{"formula": "CuFeSb", "sg": "P4/nmm", "xc": "PET-OMat-S (machine-learned potential)", "polycrystalline shear modulus in the Voigt-Reuss-Hill approximation [GPa]": 43.07, "modulus of elasticity (Hill average) [GPa]": 111.8, "c11 [GPa]": 138.2, "c12 [GPa]": 87.08, "c13 [GPa]": 54.71, "c33 [GPa]": 160.7}
{"formula": "intermetallic Fe2Ni2Ga", "sg": "R-3m", "case": "at the lattice parameters of Fe2Ni2Al", "xc": "r2SCAN", "remark": "without LO-TO splitting", "ω_max(Γ) [cm⁻¹]": 260}
{"formula": "CsCo2P2 (cesium cobalt phosphide)", "sg": "I4/mmm", "case": "+1.6% strain applied along the [001] axis", "xc": "HSE06", "remark": "without LO-TO splitting", "ω_max(Γ) [cm⁻¹]": 413}
{"formula": "zinc-blende beryllium oxide", "xc": "evGW0@PBEsol", "theoretical E_g [eV]": 9.7, "expt.": "BeO (P63mc): band gap = 10.6 eV"}